First-principles data

With r2SCAN-D4/SMD//B3LYP-D4, we obtain for solution-phase (water) cleavage of the Si–C bond in the SiC or SiCO model cluster Si(OH)2F–CH2SiH3 by two HF (3 further explicit waters, etchant at 1 mol/L, its parts already together, associative path) (remark: this method missed its lab check; the change with temperature is unreliable; B3LYP-D4 and ωB97M-V disagree, so the saddle may be misplaced) a log10 of the pseudo-first-order Eyring rate constant per bond in s⁻¹ at 80 °C and 1 mol/L preassociated etchant of -7.0.
Calculations on GaSb:Sn (F-43m, N_Sn = 2.7×10²⁰ cm⁻³, 1.56% of Ga sites) (periodic array of neutral dopants, at the undoped r2SCAN+rVV10 lattice, no spin-orbit coupling) with r2SCAN meta-GGA (remark: the same calculation in HSE06 missed its lab check) yield a theoretical doping-induced change in the separation of the host-like conduction and valence band edges of -0.015 eV.
With r2SCAN with HSE06 band edges, we obtain for gold at an interstitial site in 3C-gallium(III) phosphide (remark: a lower state may be missing; spin-orbit coupling matters here, and is left out; less sure for a partly filled d or f shell; a charge may not be stable) an ε(+/0) − Ev of 1.47 eV, an Ec − ε(+/0) of 0.79 eV, an ε(0/−) − Ev of 1.50 eV and an Ec − ε(0/−) of 0.76 eV.
Calculations on arsenic at an interstitial site in MgZnSe2 (P-4m2, no. 115) (an ordered alloy) with DD-RSH-CAM (remark: a lower state may be missing; this method missed its lab check) yield an ε(+/0) − Ev of 2.08 eV, an Ec − ε(+/0) of 1.67 eV, an ε(0/−) − Ev of 2.43 eV and an Ec − ε(0/−) of 1.33 eV.
Calculations on the ligand transfer F* + SiF2Cl2 → Cl* + SiF3Cl, which hands Cl to a top Zn atom (originally bonded to 4 F and 1 O) on (10-10) surface of fluorinated wurtzite-type ZnO, 11.9 F atoms/nm² (1.34 nm² cell) with rev-vdW-DF2//r2SCAN+rVV10 (remark: r2SCAN+rVV10 missed its lab check on barriers; the surface is metastable, as it has a lower form) yield an activation energy Ea, referenced to the adsorbed state of 0.46 eV, a TS energy relative to separated reactants of 0.14 eV, a reverse reaction barrier with the products still adsorbed of 1.44 eV and an overall barrier height with desorption, max(Ej − Ei) for state j after state i of 0.46 eV.
With RPBE on rescaled r2SCAN geometries, we obtain for interstitial S in Ni2Si (Pnma) (another low site, S next to 4 Ni and 2 Si, host Si displaced off the lattice sites, 1.04 Å from the nearest ideal Si site) (remark: not checked against measurements; the small cell strains the interstitial, raising its energy) an E − E_ref (no ZPE, ref. = most stable site in r2SCAN, with S adjacent to 4 Ni + 2 Si) of 0.15 eV.
Calculations on the etch step (*N)2SiF2 + PF5(g) → (*N)SiF3 + *N(PF4) (PF5 breaking the Si-N back bond; once the site has reacted with 1 HF; the site also has a dative bond to *NH2) on β-Si3N4(0001) with 6.0 NH2 and 6.0 NH per nm² (1.50 nm² cell) with r2SCAN+rVV10 yield an interatomic distance between the newly bonded Si and F atoms in the product of 1.67 Å and an interatomic distance between the newly bonded N and P atoms in the product of 1.69 Å.
Calculations on cyclo[CH(SiI)CHCHCHCH]* → Cp(ads) + SiI* on the Si-terminated (110) surface of Mo5Si3 with RPBE//rev-vdW-DF2 (remark: a bond is so stretched that an adsorbate may be little more than its pieces; the barrier may be far too high, as the path may not begin at the reactant's lowest pose) yield an activation barrier relative to the adsorbed reactant of 0.41 eV.
With rev-vdW-DF2, we obtain for subsurface F_i in NiAl(100) (Al termination) (the most weakly bound atom of an adsorbed layer of 10.6 F atoms/nm² (7 per cell), with the others left on the surface, most stable site up to 2.15 Å deep) (remark: this method missed its lab check on pure metals; reference state: metastable, as a structure with a displaced host atom lies lower) a ΔE relative to on-surface F of 1.82 eV.
With HSE06 hybrid DFT, we obtain for V_Ga near the interface of SiO2 on polar Al0.25Ga0.75N surfaces (0.8 Å into the Al0.25Ga0.75N from interface 1, the metal face, (0001), of Al0.25Ga0.75N against SiO2, at a site bonded to 3 N + 1 O, Fermi level at the VBM of Al0.25Ga0.75N, against α-Ga) (remark: one site in one model; includes a wider rearrangement of the stack; a hybrid's energy for a metal is a doubtful reference; not checked against measurements) a formation energy (q = +2) of 2.13 eV, a formation energy (q = +1) of 4.11 eV, a formation energy (q = 0) of 6.37 eV and a formation energy (q = -2) of 10.69 eV.
With DFT-LDA, we obtain for ZnO constrained to the flat-layered hexagonal structure and containing 4.17% Na on a cation basis plus compensating V_O on 2.08% of the O sublattice (stress-free, one quasi-random Zn46Na2O47 cell) (remark: not checked against measurements) a unit-cell edge length a of 3.391 Å and a unit-cell edge c of 4.402 Å.
With HSE06 hybrid DFT, we obtain for a silicon self-interstitial complexed with germanium on a lattice site in silicon-I (net spin 1 μB at charge +1 and 0 μB at charge 0, in a metastable form at charge 0) (remark: one charge is never the lowest (negative U); it has rearranged away from the named sites; such energies were too low in their lab check) a vertical emission energy for recombination of a conduction band electron with the defect in charge state +1 of 0.18 eV, a vertical optical ionization energy, electron to the conduction band, initial charge state 0 of 0.73 eV, a vertical emission energy for radiative capture of a hole by the defect in charge state 0 of 0.41 eV and an E_abs for hole photoemission to the valence band from q = +1 (vertical) of 0.96 eV.
With r2SCAN-D4/SMD//B3LYP-D4, we obtain for the oxidation of the Cd–Se bond in the CdSe cluster model Cd(OH)(H2O)2-SeH by H2O2 in aqueous solution (3 further explicit waters, etchant at 1 mol/L, multistep oxidation) (remark: this method missed its lab check; includes the metal's uptake of water; the metal may hold too few waters) a complexation free energy at 25 °C (reactant complex minus separated reactants) of -18.9 kJ mol⁻¹, a G(TS1) − ΣG(isolated reactants) at 25 °C (Cd–O bond formation and 2 H transfers) of -4.4 kJ mol⁻¹, a ΔG of the intermediate vs. separated reactants (bond intact, new ligand other than H2O on the metal, 25 °C) of -16.4 kJ mol⁻¹, a ΔG(TS2) vs. separated reactants (Se–O forming, Cd–Se and O–O breaking, H transfer, 25 °C) of 41.0 kJ mol⁻¹ and a free energy of the product complex with respect to the isolated reactants at 25 °C of -151.2 kJ mol⁻¹.
Calculations on the dissociation of adsorbed H2O2 into 2 adsorbed OH on Rh(111) with 3.0 preadsorbed PF3 per nm² (1.01 nm² cell) with optB88-vdW//rev-vdW-DF2 (remark: the same calculation in rev-vdW-DF2 missed its lab check on clean surfaces' barriers; any barrier to entering the layer is left out) yield an energy of the activated complex relative to the reactant in the gas phase of -0.63 eV.
Calculations on the ligand transfer F* + SiHCl3 → Cl* + SiHFCl2, which hands Cl to a top La atom (originally bonded to 9 F) on LaF3(0001) slab (1.33 nm² cell) with rev-vdW-DF2//r2SCAN+rVV10 (remark: r2SCAN+rVV10 missed its lab check on barriers; a higher saddle may lie on the way; other bonds change too) yield an activation energy Ea, referenced to the adsorbed state of 0.17 eV, a TS energy relative to separated reactants of -0.37 eV and a reverse reaction barrier with the products still adsorbed of 0.54 eV.
Calculations on the gas-phase dissociation NiMe2(tmeda) → NiMe(tmeda) + CH3 (tmeda: tetramethylethylenediamine) with B2GP-PLYP-D3(BJ)//ωB97X-D3(BJ) (remark: not checked against measurements) yield a bond strength (BDE, 0 K) of 1.74 eV.
With PW6B95-D3(BJ)//ωB97X-D3(BJ), we obtain for the reactant complex of the gas-phase ligand exchange WH(O)2Cl + AlH3 → WH2(O)2 + AlH2Cl (singlet) (remark: not checked against measurements) an enthalpy at 298 K with respect to the infinitely separated reactants of -120.1 kJ mol⁻¹.
With r2SCAN meta-GGA, we obtain for an O atom (bonded to 2 Ga and 1 Zn; 3.94 Å from the defect) at an O vacancy (charge +2; the missing O was bonded to 2 Ga and 1 Zn; nearest metals Zn at 1.8 Å, Ga at 2.1 Å, Ga at 2.6 Å, Zn at 3.0 Å and Ga at 3.3 Å) in amorphous gallium zinc oxide with an atomic Ga:Zn ratio of 2:1 (remark: not checked against measurements; a learned potential made the glass; without the cell's charged background, about 0.2 eV higher per unit of positive charge; with the core hole its sign may differ) an initial-state O 1s core-level binding energy shift relative to the O average in the defect-free film of 0.21 eV and a defect-induced initial-state shift in the O 1s binding energy of the same atom of -0.01 eV.
With RPBE at r2SCAN's lattice, we obtain for a phosphorus-for-tellurium substitution complexed with an aluminum-for-zinc substitution in ZnTe (zinc telluride) (F-43m, no. 216) (charge 0, C3v symmetry, local vibrational mode: the 3rd highest of 6 found about its light atoms, 2-fold degenerate) (remark: the defect has a further local mode, which wasn't calculated; further local modes may be missing) a harmonic mode frequency ω (64-site supercell, Brillouin zone sampled at one point) of 279 cm^-1.
With r2SCAN meta-GGA, we obtain for MgZnO2 (Pmc2₁) with Nb replacing 3.12% of the Mg atoms, a dopant density of 6.6×10²⁰ cm⁻³ (ordered alloy, periodic array of neutral dopants, at the undoped r2SCAN lattice) (remark: the same calculation in HSE06 missed its lab check) a relative shift in the optical (conductivity) effective mass caused by the spin–orbit interaction (undoped host, rigid-band model, matched electron concentration) of 0.0 %.
Calculations on germanium-doped cubic BN (space group F-43m), 3.12% B-site substitution, 2.7×10²¹ cm⁻³ (periodic array of neutral dopants, at the undoped r2SCAN lattice, no spin-orbit coupling) with HSE06 on r2SCAN geometries (remark: this method missed its lab check) yield a rigid-band conductivity effective mass of the pure host at the same free-electron density of 0.431 mₑ and an unscreened intraband plasma energy ħω_p of the dopant-free host with the Fermi level rigidly shifted to the same electron density of 2.92 eV.
Calculations on the oxidative addition reaction Ir(CH2CHCH2)(CO)3 + CH4 → IrH(CH2CHCH2)(CH3)(CO)3 in the gas phase with ωB97X-D3(BJ) yield a ΔrS(298 K, 1 bar) of -126.1 J/(mol K) and a zero-point energy difference (products minus reactants) of 3.6 kJ mol⁻¹.
With PBEsol on r2SCAN+rVV10 geometries, we obtain for a polar Pca2_1 ZrO2(111) slab between the (0001) faces of two ruthenium electrodes shorted together (6 cation planes thick, hcp Ru strained to fit the film, abrupt single-domain model, polarization counted from cubic fluorite, polarized from bottom to top, with one O vacancy just above cation plane 4 from the bottom (by its place in the cubic fluorite), on a site that is threefold in the bulk, one per 46 Å², neutral cell) (remark: not checked against measurements; an energy is sensitive to spin) a defect formation energy of the vacancy (chemical potential from O2 at 0 K, no correction applied) of 5.88 eV.
With r2SCAN on r2SCAN+rVV10 geometries, we obtain for a C atom (in a molecule with no bond to the surface; bonded to 3 H and N) of intact adsorbed MeNH2 on (101) surface of α-cristobalite SiO2 with a single-silanol density of 4.9 nm⁻² (coverage 0.61 per nm²) a ground-state q_Bader(C) of 0.28 e, an atoms-in-molecules (AIM) charge on C with the core vacancy present and its charge counted of -0.76 e and a core-hole-induced increase in the adsorbate's Bader electron count (overestimates CT) of 0.08.